| Formula | Case | Functional | Remark | Result |
|---|---|---|---|---|
| ZrO<sub>2</sub>:Ce (Pca2₁, Ce on 3.12% of cation sites) | unstressed, one Zr<sub>31</sub>CeO<sub>64</sub> SQS, +P to −P along the lowest unconstrained path located, 32 f.u. switched | PBEsol | not checked against measurements | switching barrier 34.7 meV per formula unit |
| N2O adsorbed on fluorinated monoclinic HfO2(-111), with 18.3 F per nm² | coverage 0.76 per nm², intact | RPBE-D3//r2SCAN+rVV10 | not checked against measurements; the surface is metastable, as it has a lower form | adsorption energy (negative if bound) -0.05 eV |
| sinoite (disilicon dinitride oxide) | V<sub>N</sub>-C<sub>N</sub> associate, charge +3, spin 1/2, about C1 symmetry, nucleus: Si with 1 O at 1.62 Å, 2 N at 1.70 to 1.73 Å and 1 C at 1.85 Å, 1.85 Å from the atom with the most spin | HSE06 | the isotropic part lacks core polarization | isotropic ²⁹Si hyperfine coupling a 29.1 MHz; axial ²⁹Si hyperfine coupling b (A∥ = a + 2b) -0.49 MHz |
| •Ge≡Ge3 defect near the HfO<sub>2</sub>/Ge(001) interface | 0.7 Å into the Ge from interface 2, the lower (001) face of Ge against HfO2, total charge 0, reaction: Ge• + H2 → Ge-H + H | r2SCAN | one path at one site in one model; the released atom ends up bonded, not free; an end point may not be fully relaxed; the path dips below its end; not checked against measurements | energy of the final state relative to the neutral dangling bond alone and H2 in the gas 0.75 eV |
| MnP-type nickel monosilicide | point defect Nb<sub>Ni</sub> | PBEsol | not checked against measurements | lowest principal value of the elastic dipole (positive if it expands the crystal) 11.1 eV; middle principal value of the elastic dipole (positive if it expands the crystal) 11.2 eV; highest principal value of the elastic dipole (positive if it expands the crystal) 16.0 eV |
| gaseous GeMe3(NSi2H6) | name: (disilylamino)trimethylgermane | PBE0-D3(BJ)//ωB97X-D3(BJ) | not checked against measurements | vertical ionization energy 8.67 eV; adiabatic ionization energy 8.26 eV |
| α-cristobalite SiO2(101) with 4.9 single silanols per nm² | reaction O-Hf(MeCp)2(OMe)* + H2O + H2O → O-Hf(MeCp)2(OH)* + MeOH + H2O (co-reactant's ligand exchange; following O-H* + Hf(MeCp)2Me(OMe) → O-Hf(MeCp)2(OMe)* + CH4; the grafted Hf is bonded to one O of the surface), 1.63 nm² cell | transition-state theory on rev-vdW-DF2//r2SCAN+rVV10 | r2SCAN+rVV10 missed its lab check on barriers; a higher saddle may lie on the way; the products lie above the transition state | log10 of the rate constant of crossing the barrier in s⁻¹ (from the adsorbed state, 100 °C) 1.1; log10 of the rate constant of crossing the barrier in s⁻¹ (from the adsorbed state, 200 °C) 3.2; log10 of the rate constant of crossing the barrier in s⁻¹ (from the adsorbed state, 300 °C) 4.6; log10 of the rate constant of crossing the barrier in s⁻¹ (from the adsorbed state, 400 °C) 5.6 |
| isolated B⁰–Te⁰ atom pair | unrestricted formalism, lowest electronic state obtained | scalar-relativistic r2SCAN | - | net number of unpaired spins (1 Å apart) 1; net number of unpaired spins (1.1 Å apart) 1; net number of unpaired spins (1.2 Å apart) 1; net number of unpaired spins (1.3 Å apart) 1; net number of unpaired spins (1.4 Å apart) 1; net number of unpaired spins (1.5 Å apart) 1 |